Calculated properties

adsorbate-free W(110), surface W atom (bonded to H and 10 W, and to C of the adsorbate; level with the adsorbate-free surface's top heavy atom; one of 2 alike) beside reacted SiMe2(NMe2)2 (split into C5H15N2Si (on W) and CH3 (on W)), coverage 0.88 per nm² by RPBE ΔSCF on r2SCAN+rVV10 geometries (remark: its lab check passed, but had no case like this; other products may be lower) => binding energy of the W 4f7/2 photoemission line (zero at the Fermi level, calibrated using one measured line) 31.21 eV, binding energy offset of the tungsten 4f7/2 photoemission peak from the substrate's own peak -0.18 eV